DFT results

KInO in C2/m was studied in optB86b-vdW, where its volume equals 22.5 Å³/atom. In₂Bi in P6₃/mmc was studied in r2SCAN meta-GGA, where its volume equals 29.0 Å³/atom.